Computed values

DFT-r2SCAN run on PbGeSi6C6Sn2 [Pm] (remark: doubtful: the cell and its end members may not have kept one structure) finished: formation energy referenced to the Pm phases of GeSi₃C₃Sn and PbSi₃C₃Sn = 11.04 meV/atom